Calculated properties

compound & space group & theory & remark & energy of mixing from AgHg2InSe4 and AgHg2InTe4 in the I-42m structure [meV/atom] \\
\hline
AgHg$_2$InTe$_3$Se & Cm, no. 8 & DFT-LDA & doubtful: it includes the strain energy of another functional's geometry & 5.609 \\
AgHg$_2$InTeSe$_3$ & Cm, no. 8 & DFT-LDA & doubtful: it includes the strain energy of another functional's geometry & 5.841 \\